Simulation summary

Task: estimate the GFN1-xTB (tight binding) result for 21R-SiC [#160] (-1% uniaxial deformation along [1-100]).
Answer: calculated band gap 2.10 eV
In experiments on unstrained SiC (21R, R3m), the band gap is 2.86 eV (4.2 K, indirect, exciton gap (exciton binding energy not added)).

Task: estimate the r2SCAN result for Pd3Co2Si10 [#139].
Answer: mass density 5.533 g/cm^3, nearest-neighbor distance averaged over all atoms 2.369 Å, a-axis lattice constant 3.806 Å, cell parameter along the c axis 29.76 Å and ⟨dNN⟩ (Pd site, 8-fold coordination) 2.490 Å

Task: estimate the LDA result for Ge4N4OS [#8] (+1% uniaxial deformation along [010]) (remark: doubtful).
Answer: mh* (harmonic average over directions) 2.148 m_e

Task: estimate the PBE+D3(BJ) result for Mo2WNbSe8 [#44] (-1.5% (010) biaxial strain) (remark: doubtful).
Answer: N(E) within ~0.4 eV of EF 0.277 states/eV per atom

Task: estimate the PBE result for CoFe2Mn [#10] (-1% (001) biaxial strain).
Answer: distance from Fe to its farthest first-shell neighbor 2.480 Å and perpendicular strain ε⊥ along the (001) normal 0.805 %

Task: estimate the vdW-DF-cx result for WReTe4 [P-6m2].
Answer: N(E) within ~0.2 eV of EF 0.582 states/eV per atom, spin polarization near the Fermi level 21.87 % and maximum site-projected spin moment 0.438 μ_B

Task: estimate the MACE-MPA-0 (machine-learned potential) result for ZrSi6C4Ge3 [#160].
Answer: enthalpy of formation 0.04 eV/atom

Q: What does PBE give for Sn2V [#70]?
A: The N(E) within ~0.4 eV of EF is 0.726 states/eV per atom.